Within r2SCAN+U, FeBiCaO₄ (Pna2₁) is found to have a calculated E_gap of 2.70 eV.
BiSbS (C2/m) was studied in DFT (r2SCAN), where its calculated E_gap equals 0.00 eV.
Within hybrid DFT (HSE06), AlGa₅In₄Cu₁₀S₂₀ (I4̄) is found to have a calculated E_gap of 1.83 eV.
Within DFT (PBEsol), TaNiB (Pnma) is found to have a calculated E_gap of 0.00 eV.
Within HSE06+D3, ordered InTe₀.₅S₂.₅ (P1̄) is found to have a calculated E_gap of 1.66 eV.
ordered Hf₀.₈₇₅Zr₀.₁₂₅O₂ (P1) was studied in PBE0, where its calculated E_gap equals 6.70 eV.
Within DD-r2SCANH with spin-orbit coupling, NbCaO₂N (Pmc2₁) is found to have a calculated E_gap of 3.12 eV. Experiment gives NbCaO2N (Pnma) an optical gap of 1.9 eV (powder, diffuse reflectance onset).
Mg4HgO5 (P63/mmc) was studied in r2SCAN+rVV10, where its calculated E_gap equals 1.97 eV.
AlScZnMgS₅ (P3m1) was studied in optB86b-vdW, where its calculated E_gap equals 0.95 eV.
Within hybrid DFT (HSE06), SiP₂O₇ (P1̄) is found to have a calculated E_gap of 7.84 eV.
Sc₃Li₂AsS₄ (R3̄m) was studied in hybrid DFT (HSE06), where its calculated E_gap equals 0.70 eV.
Within DFT (r2SCAN), ZnGaN2 (P-3m1) is found to have a calculated E_gap of 0.00 eV.